Computed values

Calculations on a CsCl-type HoMg (110)/cubic Pd16S7 (110) junction with r²SCAN+rVV10 yield a work of separation W_sep of 3.80 J m-2, a d_min (film–substrate) of 2.47 angstrom and a contact potential of -1.51 eV.
With r²SCAN+rVV10, we obtain for a TiSi2 (010) [Fddd]/hexagonal BeO (11-20) junction (remark: this method failed a lab check: work of separation) a work of separation W_sep of 0.632 J m-2.
Calculations on P63/mcm Hf5Ge3(10-10) on F-43m CdTe(110) with r²SCAN+rVV10 (remark: this method failed a lab check: work of separation) yield a work of separation W_sep of 1.91 J m-2.
With HSE06 with spin-orbit coupling where it matters, at 300 K, we obtain for zinc cyanamide in No. 122 a hole density-of-states effective mass (HSE06) of 8.00 mₑ.
Calculations on an orthorhombic Sc2S3 (001)/orthorhombic GeS (001) junction with r²SCAN+rVV10 yield a work of separation W_sep of 0.409 J m-2, a d_min (film–substrate) of 2.87 angstrom and an interfacial dipole of 0.0564 eV.
With r²SCAN+rVV10, we obtain for an orthorhombic PtSi (101)/tetragonal AlGaAs2 (112) [zincblende (110)] junction (remark: this method failed a lab check: work of separation) a work of separation W_sep of 1.64 J m-2.
Calculations on P4mm PbTiO3(210) on I4/m Ba2CaWO6(110) with r²SCAN+rVV10 with HSE06 band edges yield a valence-band edge of PbTiO3 above that of Ba2CaWO6 of 1.36 eV and a conduction-band edge of PbTiO3 above that of Ba2CaWO6 of -0.0277 eV.
Calculations on an α-Ta (110)/PuBr3-type DyCl3 (010) junction, coincidence cell 2 with r²SCAN+rVV10 (remark: this method failed a lab check: work of separation) yield a work of separation W_sep of 0.394 J m-2.
Calculations on a trigonal Ge2Sb2Te5 (0001)/rhombohedral Sb2Te3 (0001) junction with r²SCAN+rVV10 yield a work of separation W_sep of 0.341 J m-2, a d_min (film–substrate) of 3.89 angstrom and an interfacial dipole of -0.0175 eV.
With r²SCAN+rVV10, we obtain for a cubic ScPt3 (100)/tetragonal Ti4O5 (001) junction a work of separation W_sep of 3.18 J m-2, a d_min (film–substrate) of 2.47 angstrom and a contact potential of 3.20 eV.
Calculations on a cubic Ca3SnO (100)/cubic SrTe (100) junction with r²SCAN+rVV10 yield a work of separation W_sep of 0.723 J m-2, a d_min (film–substrate) of 2.44 angstrom and an interfacial dipole of -0.200 eV.
With r²SCAN+rVV10, we obtain for Ca (111) bonded to Ta2C (0001) a work of separation W_sep of 2.22 J m-2, an effective work of adhesion min(W_sep, 2γ_metal) of 1.12 J m-2, a Young's contact angle of 0 degrees and an equilibrium interface separation d_eq of 2.88 angstrom.
With r²SCAN+rVV10, we obtain for an orthorhombic CuSe2 (010)/cubic Rb2PbCl6 (110) junction (remark: this method failed a lab check: work of separation) a work of separation W_sep of 0.301 J m-2.
Calculations on P63/mmc WSe2(0001) on P-4m2 InGaSb2(100) [zincblende (110)] with r²SCAN+rVV10 yield a work of separation W_sep of 0.236 J m-2, a d_min (film–substrate) of 3.42 angstrom and an interfacial dipole of 0.0124 eV.
Calculations on the CdS (10-10)–V interface with r2SCAN meta-GGA yield a specific interfacial energy of -0.442 J m-2.
Calculations on the tetragonal InGaAs2 (100) [zincblende (110)]/trigonal SiO2 (01-11) heterojunction with r²SCAN+rVV10 with HSE06 band edges yield a valence-band edge of InGaAs2 above that of SiO2 of 3.78 eV and a conduction-band edge of InGaAs2 above that of SiO2 of -3.53 eV.
With r2SCAN meta-GGA, we obtain for the Si (110)–Ru interface a specific interfacial energy of -0.0716 J m-2.
With r²SCAN+rVV10 with HSE06 band edges, we obtain for Cmce Bi2TeO6(010) on F-43m AlP(110), fit 2 a valence-band edge of Bi2TeO6 above that of AlP of -1.43 eV and a conduction-band edge of Bi2TeO6 above that of AlP of -0.733 eV.
Calculations on an Y0.7Ti0.3O1.2N0.3/GaN stack with r²SCAN with hybrid band edges (remark: a learned potential made the glass; this method failed a lab check: barrier for electrons) yield a conduction band offset (barrier for electrons) of 1.04 eV.
With r²SCAN+rVV10, we obtain for a hexagonal BN (0001)/orthorhombic Sc2S3 (001) junction a work of separation W_sep of 0.347 J m-2, a d_min (film–substrate) of 2.57 angstrom and an interfacial dipole of -0.583 eV.
With HSE06 + SOC, we obtain for a Ge0.46875Si0.53125/Si0.46875Ge0.40625Sn0.125 heterostructure (substrate: Ge(001)) a conduction-band edge of Si0.46875Ge0.40625Sn0.125 above that of Ge0.46875Si0.53125 of 0.242 eV, a valence-band edge of Ge0.46875Si0.53125 above that of Si0.46875Ge0.40625Sn0.125 of -0.0978 eV, a theoretical band gap of Ge0.46875Si0.53125 of 0.646 eV and a theoretical band gap of Si0.46875Ge0.40625Sn0.125 of 0.790 eV.
Calculations on an anti-ThCr2Si2-type Gd2BiO2 (101)/trigonal SrZn2P2 (0001) junction with r²SCAN+rVV10 (remark: this method failed a lab check: work of separation) yield a work of separation W_sep of 1.17 J m-2.
Calculations on the t-HfO2 (001)/orthorhombic Rb2PtS2 (001) heterojunction, coincidence cell 2 with r²SCAN+rVV10 with HSE06 band edges yield a valence-band edge of HfO2 above that of Rb2PtS2 of -5.32 eV and a conduction-band edge of HfO2 above that of Rb2PtS2 of -1.43 eV.
With r²SCAN+rVV10 with HSE06 band edges, we obtain for the cubic BAs (110)/cubic CdTe (110) heterojunction a valence-band edge of BAs above that of CdTe of 1.01 eV and a conduction-band edge of BAs above that of CdTe of 1.47 eV.
Calculations on a cubic BAs (111)A/hexagonal ZnO (0001)B junction, coincidence cell 2 with r²SCAN+rVV10 yield a work of separation W_sep of 3.81 J m-2, a d_min (film–substrate) of 1.47 angstrom and an interfacial dipole of -0.469 eV.
With r²SCAN+rVV10, we obtain for a cubic HfN (100)/hexagonal Sc2O2S (0001) junction (remark: this method failed a lab check: work of separation) a work of separation W_sep of 2.08 J m-2.
With r²SCAN+rVV10, we obtain for Fm-3m Li2Se(111) on C2/m As2Te3(001) a work of separation W_sep of 0.340 J m-2, a d_min (film–substrate) of 2.68 angstrom and an interfacial dipole of -0.548 eV.
Calculations on a tetragonal TiAlN2 (001) [rock salt (100)]/tetragonal FePt (001) junction with r²SCAN+rVV10 yield a work of separation W_sep of 3.09 J m-2, a d_min (film–substrate) of 2.24 angstrom and a contact potential of -3.40 eV.
Calculations on a cubic YP (100)/rhombohedral MoS2 (0001) junction with r²SCAN+rVV10 yield a d_min (film–substrate) of 3.39 angstrom and an interfacial dipole of -0.610 eV.
With r²SCAN+rVV10 with HSE06 band edges, we obtain for a body-centered cubic Na (110)/cubic AlSb (110) Schottky contact (remark: this method failed a lab check: a barrier's change between two metals on one substrate) an E_c − E_F at the interface of 0.822 eV and an E_F − E_v at the interface of 0.732 eV.
Calculations on an orthorhombic Mo2C (101)/hexagonal CaAgP (0001) Schottky contact with r²SCAN+rVV10 with HSE06 band edges (remark: this method failed a lab check: a barrier's change between two metals on one substrate) yield an E_c − E_F at the interface of -0.159 eV and an E_F − E_v at the interface of 0.301 eV.
Calculations on a body-centered cubic Li (110)/orthorhombic MoP2 (111) junction with r²SCAN+rVV10 yield a work of separation W_sep of 2.13 J m-2, a d_min (film–substrate) of 2.38 angstrom and a contact potential of -1.58 eV.